Relaxed structures from a DFT study of N on O's site near the interface of Al2O3 on Al0.25Ga0.75N(0001)

They can include metastable forms and reference structures, such as a clean host or a free molecule. Learned potentials proposed many of the starting structures, and made any amorphous part.

A periodic cell (Al71Ga56H4N76O78, charge -1), relaxed in r2SCAN:
285
Lattice="11.4785 0 0 -0.4415 11.47 0 -0.3357 -0.4538 23.5157" pbc="T T T"
N 3.502 0.897 0.037
N 0.819 10.087 0.032
N 5.59 3.184 0.064
N 2.536 4.003 0.132
N 10.954 4.803 0.102
N 7.851 5.499 0.079
N 0.366 1.687 0.199
N 8.73 2.402 0.161
N 4.722 6.293 0.216
N 6.934 8.594 0.189
N 3.953 9.328 0.207
N 6.546 0.168 0.317
N 1.744 7.083 0.268
N 10.052 7.849 0.317
N 9.134 10.918 0.325
Al 5.185 1.463 0.734
Ga 2.191 2.184 0.728
Ga 10.485 3.014 0.74
Ga 7.357 3.725 0.695
Ga 2.579 10.617 0.732
Ga 4.328 4.469 0.771
Ga 1.223 5.259 0.793
Ga 9.582 6.006 0.801
Ga 6.547 6.768 0.783
Al 3.494 7.585 0.826
Ga 0.368 8.361 0.832
Al 5.662 9.836 0.833
Ga 10.981 11.334 0.788
Al 8.297 0.716 0.873
Ga 8.677 9.092 0.894
N 5.177 1.395 2.682
N 2.156 2.172 2.708
N 10.52 2.973 2.703
N 7.403 3.729 2.7
N 4.318 4.494 2.737
N 6.526 6.801 2.743
N 3.4 7.565 2.724
N 5.661 9.894 2.734
N 2.557 10.669 2.712
N 10.957 11.373 2.742
N 8.246 0.682 2.757
N 1.241 5.308 2.756
N 9.617 6.018 2.764
N 0.398 8.31 2.785
N 8.729 9.093 2.815
Al 6.507 0.182 3.334
Al 3.446 0.931 3.332
Ga 0.368 1.7 3.349
Ga 5.641 3.197 3.323
Ga 2.549 3.98 3.342
Ga 4.753 6.289 3.348
Ga 3.871 9.368 3.339
Ga 8.74 2.476 3.351
Ga 10.954 4.75 3.376
Ga 7.837 5.507 3.359
Al 1.686 7.049 3.366
Ga 10.075 7.81 3.376
Ga 6.953 8.585 3.398
Ga 0.816 10.117 3.387
Ga 9.172 10.893 3.385
N 6.524 0.178 5.241
N 3.408 0.896 5.256
N 0.314 1.724 5.314
N 8.787 2.477 5.317
N 5.646 3.216 5.287
N 2.545 3.979 5.301
N 10.93 4.707 5.342
N 7.813 5.547 5.318
N 4.796 6.318 5.312
N 1.668 7.038 5.271
N 10.037 7.84 5.333
N 3.842 9.389 5.298
N 0.83 10.128 5.341
N 9.175 10.84 5.344
N 6.991 8.565 5.356
Ga 8.287 0.68 5.926
Ga 5.178 1.43 5.904
Ga 2.101 2.193 5.945
Al 10.507 2.96 5.95
Ga 7.418 3.735 5.92
Ga 4.321 4.51 5.893
Ga 9.609 6.028 5.922
Al 6.531 6.809 5.911
Ga 3.431 7.583 5.916
Ga 0.35 8.329 5.935
Al 8.736 9.087 5.929
Ga 5.634 9.869 5.916
Al 2.554 10.633 5.926
Ga -0.086 -0.081 5.959
Ga 1.224 5.258 5.95
N 4.271 4.498 7.837
N 6.534 6.811 7.802
N 8.753 9.099 7.828
N 2.57 10.607 7.83
N -0.056 -0.049 7.921
N 8.285 0.707 7.889
N 5.162 1.446 7.859
N 2.061 2.23 7.928
N 10.5 2.907 7.864
N 7.44 3.702 7.877
N 1.253 5.228 7.929
N 9.62 6.013 7.867
N 3.434 7.625 7.871
N 0.349 8.317 7.886
N 5.584 9.877 7.867
Ga 5.628 3.239 8.448
Ga 4.758 6.302 8.424
Ga 6.502 0.191 8.513
Ga 3.397 0.923 8.519
Al 0.333 1.69 8.548
Al 8.75 2.45 8.468
Al 2.574 3.972 8.487
Ga 10.911 4.723 8.515
Ga 7.841 5.527 8.474
Ga 1.68 7.055 8.513
Ga 10.059 7.795 8.511
Ga 6.962 8.621 8.451
Al 3.857 9.378 8.482
Ga 0.809 10.095 8.541
Ga 9.196 10.885 8.504
N 4.764 6.282 10.345
N 8.777 2.468 10.353
N 5.6 3.275 10.386
N 2.652 3.982 10.399
N 7.811 5.541 10.423
N 6.934 8.703 10.386
N 3.853 9.411 10.38
N 9.212 10.884 10.45
N 6.457 0.202 10.479
N 3.366 0.891 10.491
N 0.303 1.684 10.498
N 10.879 4.701 10.49
N 1.691 7.032 10.484
N 10.061 7.762 10.457
N 0.848 10.046 10.505
Ga 7.405 3.719 10.924
Ga 1.238 5.207 10.91
Ga 5.122 1.516 11.045
Al 4.379 4.567 11.008
Ga 6.499 6.868 10.975
Ga 3.49 7.596 10.998
Ga 8.745 9.108 11.013
Al 5.587 9.905 11.023
Ga 8.279 0.685 11.073
Ga 2.083 2.232 11.08
Al 10.458 2.933 11.053
Al 2.55 10.597 11.124
Ga -0.063 -0.184 11.194
Ga 9.538 6.015 11.189
Ga 0.338 8.257 11.158
H 8.311 0.689 12.606
O 1.199 5.01 12.743
O 6.58 7.35 12.736
O 7.336 3.37 12.754
O 4.727 4.773 12.769
O 3.837 7.462 12.806
O 9.062 8.952 12.829
O 5.302 9.895 12.761
O 4.734 2.031 12.858
O 10.408 2.986 12.874
O 2.575 10.773 12.915
O 1.87 2.43 13
O 8.994 6.109 13.013
O 0.236 7.869 13.05
O -0.259 10.731 12.992
Al 5.687 3.398 13.639
Al 8.141 7.646 13.572
Al 0.51 3.585 13.682
Al 5.293 8.281 13.736
Al 8.759 2.854 13.758
Al 0.854 6.387 13.822
Al 3.953 6.025 13.856
Al 4.134 10.722 13.884
Al 3.319 2.16 14
Al 10.571 9.175 13.977
Al 1.128 11.143 14.192
O 8.696 1.282 14.627
O -0.36 5.345 14.595
O 2.385 6.182 14.74
O 5.556 0.391 14.831
Al 9.334 5.713 14.81
O 6.959 8.565 14.767
O 4.138 3.541 14.851
O 5.104 6.77 14.928
O 4.2 9.287 14.914
O 3.113 0.666 14.991
O 9.616 7.605 14.987
O 0.441 0.784 15.089
O 6.695 2.916 15.083
O 9.039 3.951 15.06
O 0.728 9.639 15.112
O 9.46 10.191 15.114
Al 10.163 0.436 15.277
Al 7.053 1.087 15.447
O 0.829 3.329 15.409
O 7.513 5.853 15.497
Al 8.001 9.539 15.864
Al 6.508 7.236 16.028
Al 7.501 4.147 16.185
Al -0.158 4.696 16.33
Al 4.536 0.744 16.381
O 7.281 11.018 16.428
Al 2.296 6.359 16.549
Al 0.537 1.919 16.578
Al 4.34 3.866 16.598
Al 3.961 8.995 16.626
O 10.297 1.258 16.807
O 9.711 5.684 16.791
Al 0.998 9.169 16.798
Al 9.666 7.472 16.937
O 6.171 1.36 17.045
O 0.687 6.025 16.982
O 7.998 8.156 16.983
O 3.822 2.257 17.13
N 2.452 8.072 17.101
O 5.93 4.433 17.22
O 5.345 7.966 17.238
O 3.252 5.066 17.332
O 10.781 8.828 17.292
O 3.996 10.678 17.333
O -0.243 3.386 17.563
O 8.48 3.704 17.672
Al 7.163 0.297 17.948
O 1.496 1.387 18.038
Al 9.601 2.388 17.97
O 1.549 9.978 18.365
Al 9.086 5.252 18.566
O 8.472 1.128 18.678
Al 3.271 2.251 18.811
O 9.73 7.066 18.845
Al 5.087 7.599 18.949
Al 5.891 4.563 19.041
Al 10.306 9.269 18.968
O 5.922 10.736 19.129
Al 1.511 -0.009 19.16
Al 2.014 8.335 19.204
O 8.686 10.035 19.198
Al 4.099 10.612 19.244
O -0.639 10.971 19.246
Al 0.284 3.349 19.343
O 2.111 3.581 19.262
Al 2.938 5.209 19.267
O 4.661 5.933 19.315
O 1.696 6.5 19.419
O 3.826 8.789 19.363
O 3.417 0.576 19.503
O 10.536 2.075 19.511
O 4.793 3.209 19.528
O 10.638 4.817 19.532
Al 9.826 0.412 19.588
O 7.527 5.121 19.579
Al -0.143 6.571 19.668
Al 7.119 9.607 19.728
O 6.527 8.007 19.811
O 0.149 8.424 19.848
O 1.591 -0.298 21.053
O 6.706 1.992 21.234
O 0.548 3.504 21.24
O 3.069 5.025 21.201
O 2.056 8.582 21.246
O 4.006 10.576 21.226
O 9.281 0.526 21.312
Al 5.225 2.863 21.416
O 5.802 4.675 21.442
O 10.84 6.298 21.449
O 3.43 2.22 21.469
O 8.926 3.765 21.482
Al 7.592 5.044 21.511
Al 0.532 9.493 21.546
O 7.259 9.666 21.502
Al 3.2 0.397 21.569
O 8.034 6.833 21.611
O 4.85 7.548 21.607
O 10.05 9.186 21.582
Al 10.594 4.472 21.674
Al 8.326 2.039 21.778
Al 2.243 3.554 21.757
Al 6.639 7.985 21.751
Al 3.661 8.915 21.81
Al 4.481 5.815 21.86
Al 9.648 7.458 21.998
Al 8.775 10.381 22.02
H 0.038 1.214 22.693
H 6.224 -0.296 22.805
H 1.373 6.656 22.762

A periodic cell (Al71Ga56H4N76O78, charge -1), relaxed in r2SCAN:
285
Lattice="11.4785 0 0 -0.4415 11.47 0 -0.3357 -0.4538 23.5157" pbc="T T T"
N 3.492 0.895 0.041
N 0.808 10.096 0.045
N 5.581 3.181 0.072
N 2.53 4 0.143
N 10.952 4.803 0.079
N 7.844 5.496 0.087
N 0.359 1.688 0.201
N 8.723 2.397 0.162
N 4.717 6.294 0.228
N 6.928 8.587 0.187
N 3.953 9.33 0.226
N 6.54 0.164 0.322
N 1.741 7.084 0.262
N 10.055 7.848 0.269
N 9.13 10.913 0.317
Al 5.178 1.461 0.734
Ga 2.181 2.182 0.731
Ga 10.478 3.025 0.725
Ga 7.351 3.72 0.693
Ga 2.57 10.618 0.739
Ga 4.322 4.467 0.775
Ga 1.21 5.26 0.783
Ga 9.586 6.01 0.775
Ga 6.544 6.764 0.787
Al 3.486 7.583 0.828
Ga 0.356 8.356 0.818
Al 5.665 9.832 0.843
Ga 10.97 11.339 0.792
Al 8.293 0.711 0.869
Ga 8.684 9.078 0.869
N 5.169 1.393 2.687
N 2.148 2.17 2.713
N 10.513 2.974 2.698
N 7.395 3.727 2.702
N 4.309 4.493 2.744
N 6.518 6.799 2.749
N 3.391 7.563 2.729
N 5.656 9.89 2.742
N 2.55 10.666 2.719
N 10.948 11.373 2.747
N 8.241 0.678 2.757
N 1.233 5.307 2.754
N 9.611 6.019 2.752
N 0.389 8.307 2.779
N 8.726 9.085 2.801
Al 6.501 0.18 3.333
Al 3.437 0.929 3.333
Ga 0.358 1.701 3.347
Ga 8.735 2.474 3.343
Ga 5.634 3.196 3.322
Ga 2.538 3.981 3.341
Ga 3.865 9.363 3.34
Ga 10.944 4.751 3.369
Ga 7.834 5.505 3.352
Ga 4.744 6.288 3.351
Al 1.675 7.047 3.363
Ga 10.069 7.806 3.372
Ga 6.952 8.58 3.395
Ga 0.805 10.112 3.384
Ga 9.164 10.884 3.378
N 6.515 0.174 5.241
N 3.396 0.895 5.258
N 0.305 1.721 5.316
N 8.778 2.475 5.313
N 5.637 3.217 5.29
N 2.533 3.979 5.305
N 10.919 4.707 5.343
N 7.805 5.546 5.317
N 4.786 6.316 5.321
N 1.657 7.035 5.273
N 10.029 7.838 5.335
N 3.833 9.383 5.303
N 0.818 10.122 5.343
N 9.166 10.833 5.342
N 6.984 8.56 5.357
Ga 8.283 0.678 5.914
Ga 5.169 1.429 5.893
Ga 2.089 2.193 5.944
Al 10.497 2.958 5.945
Ga 7.412 3.735 5.915
Ga 4.308 4.508 5.895
Ga 9.599 6.026 5.922
Al 6.523 6.806 5.912
Ga 3.417 7.579 5.92
Ga 0.34 8.323 5.939
Al 8.727 9.082 5.931
Ga 5.627 9.862 5.911
Al 2.543 10.628 5.921
Ga 11.382 -0.085 5.954
Ga 1.212 5.257 5.953
N 5.152 1.446 7.847
N 4.254 4.497 7.848
N 6.521 6.807 7.809
N 8.738 9.092 7.835
N 2.556 10.602 7.826
N -0.068 -0.053 7.92
N 8.281 0.705 7.877
N 2.05 2.231 7.935
N 10.49 2.904 7.862
N 7.434 3.703 7.879
N 1.238 5.226 7.94
N 9.606 6.013 7.872
N 3.416 7.618 7.884
N 0.339 8.307 7.898
N 5.574 9.869 7.867
Ga 5.621 3.236 8.433
Ga 4.747 6.3 8.429
Ga 6.498 0.192 8.484
Ga 3.389 0.918 8.501
Al 0.319 1.687 8.543
Al 8.742 2.445 8.464
Al 2.555 3.975 8.498
Ga 10.893 4.719 8.515
Ga 7.832 5.529 8.484
Ga 1.666 7.045 8.537
Ga 10.046 7.792 8.521
Ga 6.949 8.614 8.46
Al 3.843 9.373 8.473
Ga 0.794 10.09 8.537
Ga 9.182 10.88 8.501
N 6.455 0.21 10.437
N 8.768 2.457 10.351
N 5.595 3.271 10.371
N 2.63 3.988 10.428
N 7.797 5.547 10.443
N 4.75 6.28 10.358
N 6.907 8.695 10.408
N 3.838 9.409 10.374
N 9.194 10.876 10.447
N 3.365 0.881 10.474
N 0.294 1.68 10.499
N 10.849 4.691 10.483
N 1.681 7.015 10.534
N 10.045 7.761 10.469
N 0.831 10.041 10.5
Ga 7.401 3.713 10.914
Ga 5.126 1.507 11.011
Al 4.378 4.554 10.991
Ga 1.191 5.186 10.959
Ga 6.482 6.865 11
Ga 3.486 7.603 11.001
Ga 8.725 9.103 11.027
Al 5.569 9.936 10.987
Ga 8.265 0.677 11.075
Ga 2.082 2.212 11.05
Al 10.443 2.924 11.06
Al 2.531 10.593 11.11
Ga -0.084 -0.192 11.186
Ga 9.532 6.014 11.213
Ga 0.318 8.26 11.176
H 8.258 0.646 12.607
O 7.347 3.37 12.741
O 5.284 10.02 12.728
O 4.769 1.994 12.83
O 4.762 4.757 12.753
O 0.947 4.944 12.792
O 6.527 7.32 12.796
O 3.931 7.52 12.822
O 8.986 8.941 12.845
O 10.408 2.932 12.887
O 2.534 10.758 12.894
O 1.919 2.388 12.988
O 9.041 6.112 13.05
O -0.303 10.723 12.984
O 0.202 7.875 13.056
Al 5.721 3.363 13.638
Al 8.111 7.608 13.622
Al 0.548 3.405 13.677
Al 5.317 8.468 13.664
Al 8.755 2.893 13.786
Al 4.018 6.03 13.772
Al 0.82 6.388 13.835
Al 4.08 10.826 13.905
Al 3.37 2.112 13.979
Al 10.513 9.181 13.992
Al 1.092 11.119 14.174
O 8.716 1.309 14.623
O 2.413 6.108 14.578
O 5.584 0.444 14.842
O 4.198 3.459 14.833
O 6.842 8.546 14.796
O 3.167 0.599 14.942
O -0.304 5.712 14.949
Al 9.361 5.782 14.892
O 4.245 9.348 14.891
O 0.457 0.865 15.019
O 9.076 4.025 15.043
O 9.464 7.692 15.015
O 6.764 2.935 15.074
O 0.654 9.653 15.122
O 9.421 10.231 15.098
Al 10.181 0.465 15.256
O 4.798 6.569 15.266
O 0.819 3.431 15.415
O 7.43 5.887 15.436
Al 7.094 1.104 15.462
Al 7.98 9.526 15.851
Al 6.439 7.232 16.087
Al 7.538 4.186 16.186
Al 3.015 6.492 16.228
Al 4.591 0.777 16.4
O 7.269 11.015 16.421
Al -0.081 4.89 16.541
Al 0.539 1.989 16.565
Al 4.385 3.845 16.572
Al 3.962 9.093 16.619
O 10.324 1.289 16.781
O 9.561 5.727 16.846
Al 0.979 9.075 16.789
N 2.491 8.06 16.88
Al 9.57 7.497 17.045
O 7.906 8.177 17.014
O 6.211 1.392 17.059
O 3.832 2.257 17.118
O 5.955 4.428 17.215
O 3.262 5.062 17.239
O 5.304 8.022 17.27
O 10.735 8.824 17.294
O 4.018 10.73 17.347
O -0.227 3.413 17.573
O 0.471 6.098 17.636
O 8.479 3.687 17.677
Al 7.185 0.298 17.954
O 1.515 1.374 17.992
Al 9.621 2.393 17.971
O 1.571 9.914 18.343
Al 9.043 5.253 18.619
O 8.504 1.117 18.666
Al 3.254 2.252 18.795
O 9.653 7.104 18.904
Al 5.888 4.546 19.037
Al 5.057 7.614 18.98
Al 10.304 9.231 19.001
Al 1.522 -0.039 19.109
O 5.936 10.743 19.135
O 2.113 3.608 19.205
Al 2.945 5.235 19.228
O 8.69 10.034 19.21
O -0.624 10.943 19.221
O 4.675 5.922 19.262
Al 4.118 10.634 19.266
Al 0.285 3.354 19.354
Al -0.029 6.51 19.364
Al 2.003 8.374 19.381
O 3.809 8.821 19.362
O 3.406 0.57 19.49
O 10.575 2.045 19.493
O 4.793 3.192 19.514
Al 9.85 0.395 19.583
O 10.564 4.763 19.577
O 7.502 5.104 19.597
O 1.883 6.588 19.573
Al 7.125 9.598 19.727
O 6.514 8.005 19.816
O 0.172 8.391 19.823
O 1.578 -0.286 21.038
O 6.695 1.984 21.238
O 0.564 3.499 21.226
O 3.109 4.972 21.201
O 4.019 10.596 21.237
O 9.285 0.525 21.305
O 2.055 8.666 21.294
Al 5.213 2.864 21.406
O 10.896 6.292 21.399
O 3.423 2.209 21.463
O 8.914 3.755 21.494
O 5.796 4.672 21.45
Al 7.587 5.034 21.526
O 7.262 9.654 21.503
Al 3.183 0.398 21.568
Al 10.599 4.503 21.609
O 8.039 6.822 21.607
O 4.834 7.546 21.599
O 10.065 9.196 21.553
Al 0.506 9.526 21.571
Al 6.645 7.971 21.749
Al 8.32 2.036 21.775
Al 2.245 3.548 21.77
Al 3.676 8.937 21.843
Al 4.474 5.805 21.875
Al 9.693 7.427 21.919
Al 8.777 10.377 22.01
H 0.033 1.214 22.694
H 6.216 -0.299 22.81
H 1.347 6.645 22.755

A periodic cell (Al71Ga56H4N76O78, net moment 1 μB), relaxed in r2SCAN:
285
Lattice="11.4785 0 0 -0.4415 11.47 0 -0.3357 -0.4538 23.5157" pbc="T T T"
N 3.486 0.892 0.036
N 0.804 10.088 0.044
N 5.572 3.18 0.062
N 2.524 4.004 0.143
N 10.941 4.805 0.086
N 7.83 5.494 0.084
N 0.352 1.687 0.199
N 8.713 2.396 0.162
N 4.704 6.292 0.229
N 6.915 8.588 0.183
N 3.938 9.324 0.222
N 6.532 0.162 0.319
N 1.729 7.081 0.27
N 10.042 7.847 0.284
N 9.122 10.913 0.318
Al 5.171 1.458 0.737
Ga 2.175 2.182 0.733
Ga 10.47 3.019 0.733
Ga 7.342 3.718 0.701
Ga 2.564 10.617 0.747
Ga 4.315 4.464 0.784
Ga 1.203 5.259 0.796
Ga 9.57 6.007 0.789
Ga 6.532 6.765 0.791
Al 3.474 7.58 0.84
Ga 0.347 8.354 0.832
Al 5.653 9.831 0.843
Ga 10.964 11.337 0.794
Al 8.285 0.709 0.874
Ga 8.669 9.082 0.879
N 5.165 1.392 2.685
N 2.145 2.17 2.711
N 10.508 2.973 2.699
N 7.39 3.726 2.702
N 4.306 4.491 2.746
N 6.513 6.798 2.748
N 3.386 7.561 2.735
N 5.65 9.888 2.74
N 2.546 10.665 2.72
N 10.945 11.37 2.746
N 8.236 0.677 2.758
N 1.228 5.306 2.759
N 9.604 6.017 2.756
N 0.383 8.306 2.785
N 8.719 9.085 2.805
Al 6.496 0.178 3.335
Al 3.434 0.929 3.335
Ga 0.355 1.699 3.349
Ga 8.73 2.472 3.347
Ga 5.63 3.194 3.328
Ga 2.535 3.979 3.346
Ga 3.861 9.363 3.346
Ga 10.939 4.749 3.376
Ga 7.827 5.504 3.358
Ga 4.741 6.287 3.357
Al 1.67 7.046 3.371
Ga 10.062 7.806 3.378
Ga 6.946 8.58 3.4
Ga 0.801 10.111 3.39
Ga 9.16 10.884 3.382
N 6.515 0.173 5.241
N 3.396 0.894 5.258
N 0.305 1.72 5.316
N 8.778 2.475 5.313
N 5.638 3.216 5.292
N 2.534 3.978 5.307
N 10.919 4.706 5.345
N 7.805 5.545 5.319
N 4.786 6.315 5.324
N 1.656 7.034 5.278
N 10.028 7.837 5.338
N 3.833 9.382 5.305
N 0.818 10.121 5.345
N 9.167 10.832 5.343
N 6.984 8.559 5.359
Ga 8.283 0.677 5.914
Ga 5.17 1.426 5.893
Ga 2.09 2.192 5.944
Al 10.498 2.957 5.946
Ga 7.413 3.734 5.918
Ga 4.31 4.507 5.897
Ga 9.598 6.026 5.925
Al 6.524 6.805 5.915
Ga 3.418 7.578 5.923
Ga 0.34 8.322 5.942
Al 8.726 9.082 5.934
Ga 5.628 9.861 5.914
Al 2.543 10.628 5.922
Ga 11.382 -0.085 5.955
Ga 1.213 5.256 5.955
N 5.157 1.444 7.847
N 4.261 4.496 7.849
N 6.527 6.806 7.813
N 8.742 9.093 7.839
N 2.561 10.601 7.827
N -0.064 -0.053 7.921
N 8.285 0.705 7.877
N 2.054 2.23 7.935
N 10.494 2.904 7.862
N 7.44 3.703 7.88
N 1.243 5.226 7.942
N 9.611 6.013 7.874
N 3.421 7.617 7.887
N 0.344 8.307 7.901
N 5.58 9.867 7.869
Ga 5.628 3.234 8.428
Ga 4.753 6.299 8.427
Ga 6.504 0.191 8.48
Ga 3.394 0.917 8.497
Al 0.324 1.687 8.54
Al 8.747 2.443 8.463
Al 2.561 3.974 8.494
Ga 10.898 4.718 8.512
Ga 7.837 5.528 8.484
Ga 1.671 7.044 8.534
Ga 10.05 7.792 8.52
Ga 6.954 8.613 8.462
Al 3.849 9.374 8.471
Ga 0.799 10.091 8.535
Ga 9.187 10.882 8.5
N 6.466 0.207 10.434
N 8.776 2.455 10.352
N 5.608 3.267 10.368
N 2.639 3.987 10.426
N 7.809 5.546 10.448
N 4.762 6.279 10.358
N 6.918 8.693 10.414
N 3.848 9.412 10.374
N 9.203 10.879 10.448
N 3.374 0.881 10.472
N 0.302 1.683 10.499
N 10.858 4.691 10.484
N 1.691 7.015 10.535
N 10.053 7.761 10.472
N 0.839 10.044 10.501
Ga 7.412 3.712 10.911
Ga 1.201 5.185 10.95
Ga 5.138 1.502 10.998
Ga 2.093 2.211 11.039
Al 4.391 4.549 10.976
Ga 6.494 6.864 11
Ga 3.498 7.604 10.989
Ga 8.737 9.107 11.021
Al 5.58 9.937 10.983
Ga 8.273 0.677 11.075
Al 10.45 2.924 11.055
Al 2.54 10.594 11.106
Ga -0.074 -0.185 11.178
Ga 9.543 6.013 11.204
Ga 0.329 8.263 11.166
H 8.258 0.644 12.609
O 7.369 3.384 12.746
O 4.788 4.744 12.742
O 5.305 10.02 12.729
O 4.792 1.983 12.824
O 0.962 4.945 12.789
O 6.553 7.312 12.806
O 3.964 7.525 12.81
O 9.014 8.956 12.847
O 10.421 2.936 12.889
O 2.549 10.761 12.895
O 1.934 2.38 12.989
O -0.289 10.747 12.986
O 9.063 6.124 13.061
O 0.223 7.89 13.055
Al 5.737 3.353 13.624
Al 8.138 7.628 13.612
Al 0.566 3.398 13.653
Al 4.061 6.028 13.736
Al 5.34 8.47 13.656
Al 8.772 2.91 13.794
Al 0.868 6.404 13.812
Al 4.097 10.816 13.897
Al 3.395 2.099 13.963
Al 10.54 9.211 13.975
Al 1.111 11.136 14.168
O 2.463 6.109 14.548
O 8.726 1.323 14.629
O 5.588 0.441 14.841
O 4.215 3.442 14.828
O 6.86 8.548 14.798
O 3.172 0.6 14.944
Al 9.409 5.8 14.874
O 4.255 9.337 14.893
O 0.472 0.872 15.031
O -0.249 5.751 14.952
O 9.465 7.69 15.036
O 6.785 2.943 15.07
O 9.111 4.047 15.058
O 0.66 9.668 15.115
O 9.436 10.241 15.102
O 4.843 6.552 15.247
Al 10.191 0.478 15.252
O 0.799 3.436 15.407
Al 7.098 1.107 15.458
O 7.497 5.895 15.556
Al 7.984 9.549 15.844
Al 6.462 7.252 16.101
Al 7.524 4.177 16.197
Al 3.123 6.507 16.172
Al 4.583 0.774 16.392
O 7.272 11.03 16.42
Al -0.056 4.811 16.465
Al 0.554 1.972 16.574
Al 4.368 3.83 16.567
Al 3.944 9.095 16.62
O 10.328 1.312 16.779
Al 0.974 9.077 16.767
O 9.727 5.74 16.881
N 2.472 8.026 16.856
Al 9.547 7.522 17.037
O 7.899 8.213 17.028
O 6.201 1.397 17.054
O 3.814 2.248 17.119
O 5.936 4.402 17.223
O 3.226 5.063 17.203
O 5.284 8.005 17.26
O 10.734 8.817 17.301
O 4.001 10.727 17.346
O -0.185 3.425 17.587
O 8.505 3.729 17.668
O 0.342 6.156 17.654
Al 7.175 0.307 17.954
O 1.519 1.36 17.998
Al 9.621 2.405 17.97
O 1.548 9.894 18.331
Al 9.031 5.252 18.647
O 8.496 1.137 18.657
Al 3.247 2.238 18.8
O 9.599 7.094 18.918
Al 5.869 4.537 19.044
Al 5.048 7.61 18.977
Al 10.303 9.273 18.994
Al 1.528 -0.051 19.114
O 5.928 10.738 19.127
O 2.102 3.599 19.201
Al 2.947 5.205 19.232
O 4.648 5.92 19.242
O 8.685 10.052 19.2
O -0.628 10.967 19.22
Al 1.974 8.356 19.347
O 3.779 8.801 19.329
Al 4.11 10.62 19.269
Al 0.28 3.357 19.376
O 1.771 6.526 19.425
O 3.399 0.557 19.494
O 10.562 2.061 19.494
O 4.762 3.198 19.518
Al -0.155 6.537 19.518
Al 9.837 0.411 19.584
O 10.555 4.772 19.588
O 7.483 5.094 19.602
Al 7.123 9.597 19.721
O 6.504 8.006 19.807
O 0.141 8.387 19.825
O 1.584 -0.323 21.035
O 6.685 1.988 21.226
O 0.554 3.515 21.233
O 3.066 5.013 21.184
O 3.995 10.567 21.227
O 9.273 0.529 21.302
O 2.039 8.595 21.265
Al 5.203 2.857 21.429
O 5.768 4.671 21.444
O 10.862 6.306 21.4
O 3.404 2.213 21.459
O 8.901 3.757 21.496
Al 7.564 5.031 21.543
O 7.26 9.652 21.494
Al 3.176 0.391 21.574
Al 10.579 4.491 21.644
O 8.02 6.82 21.607
O 4.82 7.54 21.584
O 10.053 9.196 21.558
Al 0.504 9.505 21.588
Al 8.306 2.036 21.781
Al 2.237 3.559 21.779
Al 6.629 7.975 21.75
Al 3.65 8.916 21.848
Al 4.455 5.806 21.885
Al 9.655 7.443 21.951
Al 8.768 10.383 22.015
H 0.023 1.213 22.692
H 6.212 -0.302 22.808
H 1.346 6.647 22.763
